First-principles data

BaLaAu2Zn2 [P-3m1, #164] by r²SCAN -> Vzz(Ba) -7.80 ×10²¹ V/m², η of the EFG at Ba 0.00, modulus of the barium nuclear quadrupole coupling e²Qq/h 44.5 MHz, max. NQR freq. (Ba) 22.3 MHz, Vzz(La) -1.15 ×10²¹ V/m², η of the EFG at La 0.00
LaPd6As4 [P-6m2, #187] by r²SCAN -> Pd–As nearest-neighbor distance 2.48 Å, La–As nearest-neighbor distance 3.16 Å
CaZr(SO4)3 [R3c, #161] by HSE06 -> calculated Eg^dir 5.93 eV, calculated band gap including spin-orbit coupling 5.89 eV
Zr3Zn4Sn2 [C2/m, #12] by r²SCAN -> volume-normalized absorption cross section of a small nanosphere in water (400–700 nm) 12 μm²/μm³, volume-normalized absorption cross section of a small nanosphere in water (700–1350 nm) 4.9 μm²/μm³